Computed values

transition-state theory on optB88-vdW//r2SCAN+rVV10 gives bis(ethylbenzene)molybdenum adsorbed on a full inhibitor layer of butanal (bound by butanal → C4H7O* + ½ H2; 5.6 per nm²) on bare TiN(100) (1.78 nm² cell) (remark: not checked against measurements; its electronic state is in doubt; with estimated vibrations) an Arrhenius E_des for intact molecular desorption at 250 °C of 0.82 eV, a log10 k_des (k_des in s⁻¹) for desorption of the intact molecule at 150 °C of 8.6, a log10 k_des (k_des in s⁻¹) for desorption of the intact molecule at 250 °C of 10.5 and a log10 k_des (k_des in s⁻¹) for desorption of the intact molecule at 350 °C of 11.8. transition-state theory on rev-vdW-DF2//r2SCAN+rVV10 predicts that H2 adsorbed on a full inhibitor layer of acetic acid (bound by AcOH + OH* → C2H3O2* + H2O; 3.4 per nm²) on amorphous SiO2 with 4.1×10¹⁴ OH/cm² (1.45 nm² periodic slab model) (remark: r2SCAN+rVV10 missed its lab check on layers' densities and losses; one patch of a glass that a learned potential made; the slab has a lower form) has an Arrhenius E_des for intact molecular desorption at 250 °C of 0.02 eV, a log10 k_des (k_des in s⁻¹) for desorption of the intact molecule at 150 °C of 12.6, a log10 k_des (k_des in s⁻¹) for desorption of the intact molecule at 250 °C of 12.7, a log10 k_des (k_des in s⁻¹) for desorption of the intact molecule at 350 °C of 12.7 and a log10 k_des (k_des in s⁻¹) for desorption of the intact molecule at 450 °C of 12.7. transition-state theory on r2SCAN+rVV10 gives (cyclopentadienyl)tris(dimethylamido)hafnium adsorbed on a full inhibitor layer of iodoethane (bound by EtI → C2H4* + I* + ½ H2; 2.5 per nm²), less one molecule per cell, on clean (0001) surface of ruthenium (1.57 nm² periodic slab model) (remark: not checked against measurements; with estimated vibrations) an Arrhenius E_des for intact molecular desorption at 250 °C of 2.26 eV, a log10 of the pre-exponential for desorption of the adsorbed molecule without reaction, in s⁻¹, at 250 °C of 23.9, a log10 k_des (k_des in s⁻¹) for desorption of the intact molecule at 150 °C of -3.1, a log10 k_des (k_des in s⁻¹) for desorption of the intact molecule at 250 °C of 2.1 and a log10 k_des (k_des in s⁻¹) for desorption of the intact molecule at 350 °C of 5.5. transition-state theory on r2SCAN+rVV10 predicts that MoOCl4 adsorbed on a full inhibitor layer of butanethiol (bound by BuSH → C4H9* + S* + ½ H2; 2.7 per nm²), less one molecule per cell, on bare W(110) (1.48 nm² cell) (remark: not checked against measurements; with estimated vibrations) has an Arrhenius E_des for intact molecular desorption at 400 °C of 4.94 eV, a log10 of the pre-exponential for desorption of the adsorbed molecule without reaction, in s⁻¹, at 400 °C of 18.0, a log10 k_des (k_des in s⁻¹) for desorption of the intact molecule at 250 °C of -29.7, a log10 k_des (k_des in s⁻¹) for desorption of the intact molecule at 400 °C of -19.0 and a log10 k_des (k_des in s⁻¹) for desorption of the intact molecule at 550 °C of -12.3. transition-state theory on optB88-vdW//r2SCAN+rVV10 predicts that H2 adsorbed on β-Si3N4(0001) with 6.0 OH and 6.0 NH per nm², carrying the product of O-H* + Ru(EtCp)2 → O-Ru(EtCp)* + EtCpH (1.50 nm² cell) (remark: not checked against measurements; includes a rearrangement of the surface; the slab has a lower form) has an Arrhenius E_des for intact molecular desorption at 250 °C of 0.32 eV, a log10 k_des (k_des in s⁻¹) for desorption of the intact molecule at 150 °C of 11.3, a log10 k_des (k_des in s⁻¹) for desorption of the intact molecule at 250 °C of 12.0, a log10 k_des (k_des in s⁻¹) for desorption of the intact molecule at 350 °C of 12.5 and a log10 k_des (k_des in s⁻¹) for desorption of the intact molecule at 450 °C of 12.9. transition-state theory on rev-vdW-DF2//r2SCAN+rVV10 gives MoCl5 adsorbed on a full inhibitor layer of pentanenitrile (bound by BuCN → C5H8N* + ½ H2; 2.6 per nm²) on clean (110) surface of molybdenum (1.54 nm² periodic slab model) (remark: not checked against measurements; with estimated vibrations) an Arrhenius E_des for intact molecular desorption at 400 °C of 1.58 eV, a log10 k_des (k_des in s⁻¹) for desorption of the intact molecule at 250 °C of 2.8, a log10 k_des (k_des in s⁻¹) for desorption of the intact molecule at 400 °C of 6.2 and a log10 k_des (k_des in s⁻¹) for desorption of the intact molecule at 550 °C of 8.4. transition-state theory on rev-vdW-DF2//r2SCAN+rVV10 predicts that MoCl5 adsorbed on a full inhibitor layer of butanethiol (bound by BuSH + OH* → C4H9S* + H2O; 3.1 per nm²) on amorphous Ta2O5 with 4.7×10¹⁴ OH/cm² (1.27 nm² periodic slab model) (remark: not checked against measurements; one patch of a glass that a learned potential made; other bonds change too; the slab has a lower form; with estimated vibrations) has an Arrhenius E_des for intact molecular desorption at 400 °C of 1.10 eV, a log10 k_des (k_des in s⁻¹) for desorption of the intact molecule at 250 °C of 6.3, a log10 k_des (k_des in s⁻¹) for desorption of the intact molecule at 400 °C of 8.7 and a log10 k_des (k_des in s⁻¹) for desorption of the intact molecule at 550 °C of 10.2. transition-state theory on r2SCAN+rVV10 gives dichlorobis(cyclopentadienyl)hafnium adsorbed on a full inhibitor layer of butanethiol (bound by BuSH + OH* → C4H9S* + H2O; 3.3 per nm²), less one molecule per cell, on amorphous HfO2 with 6.7×10¹⁴ OH/cm² (1.19 nm² periodic slab model) (remark: not checked against measurements; one patch of a glass that a learned potential made; with estimated vibrations) an Arrhenius E_des for intact molecular desorption at 250 °C of 0.72 eV, a log10 of the pre-exponential for desorption of the adsorbed molecule without reaction, in s⁻¹, at 250 °C of 17.6, a log10 k_des (k_des in s⁻¹) for desorption of the intact molecule at 150 °C of 9.0, a log10 k_des (k_des in s⁻¹) for desorption of the intact molecule at 250 °C of 10.7 and a log10 k_des (k_des in s⁻¹) for desorption of the intact molecule at 350 °C of 11.8. transition-state theory on r2SCAN+rVV10 gives MoO2Cl2 adsorbed on a full inhibitor layer of iodoethane (bound by EtI + H* → C2H5* + HI; 4.5 per nm²) on amorphous Al2O3 with 7.2×10¹⁴ OH/cm² (1.11 nm² periodic slab model) (remark: not checked against measurements; one patch of a glass that a learned potential made; the slab has a lower form; with estimated vibrations) an Arrhenius E_des for intact molecular desorption at 400 °C of 0.99 eV, a log10 of the pre-exponential for desorption of the adsorbed molecule without reaction, in s⁻¹, at 400 °C of 18.1, a log10 k_des (k_des in s⁻¹) for desorption of the intact molecule at 250 °C of 8.6, a log10 k_des (k_des in s⁻¹) for desorption of the intact molecule at 400 °C of 10.7 and a log10 k_des (k_des in s⁻¹) for desorption of the intact molecule at 550 °C of 12.0. transition-state theory on rev-vdW-DF2//r2SCAN+rVV10 predicts that HfCl4 adsorbed on a full inhibitor layer of pyridine (bound by pyridine + H* → C5H6N*; 1.4 per nm²), less one molecule per cell, on amorphous TiO2 with 4.1×10¹⁴ OH/cm² (1.46 nm² periodic slab model) (remark: not checked against measurements; one patch of a glass that a learned potential made; with estimated vibrations) has an Arrhenius E_des for intact molecular desorption at 250 °C of 2.04 eV, a log10 k_des (k_des in s⁻¹) for desorption of the intact molecule at 150 °C of -6.2, a log10 k_des (k_des in s⁻¹) for desorption of the intact molecule at 250 °C of -1.5 and a log10 k_des (k_des in s⁻¹) for desorption of the intact molecule at 350 °C of 1.6.